First-principles data

Formula, Space group, Case, Method, Remark, Directionally averaged hole effective mass (harmonic mean) [m_e]
C₂H₆Cl₅SeTa, Cmc2₁, -, r2SCAN+D3(BJ), -, 4.209
C₉Fe₃O₉Te₂, P1̄, external pressure of 1.5 GPa, HSE06, doubtful, 5.032